Calculated properties

With DFT-HSE06, we obtain for substitutional C on the N site next to antisite Si on the N sublattice (CN–SiN) in β-Si3N4 (charge -1, spin 1/2, on the N site with 3 Si at a mean 1.73 Å and the N site with 3 Si at a mean 1.73 Å, about C1 symmetry, nucleus: Si with 1 C at 1.95 Å and 3 Si at 2.11 to 2.19 Å, part of the defect, 2.11 Å from the atom with the most spin) (remark: this charge is never the stable one) a Voronoi spin population of the atom of 0.178 electrons, an integrated s spin density inside the atomic PAW sphere of 0.005 electrons, a p-orbital spin population in the atom's PAW sphere of 0.013 electrons and a d contribution to the site's PAW-sphere spin magnetisation of 0.034 electrons.
Calculations on C on O's site next to F on O's site in alpha-Al2O3 (space group R-3c) (charge 0, spin 1/2, about C1 symmetry, nucleus: F with 2 Al at 1.84 to 1.90 Å, part of the defect, 2.71 Å from the atom with the most spin) with PBEsol on HSE06 geometries yield a Voronoi spin population of the atom of 0.002 electrons.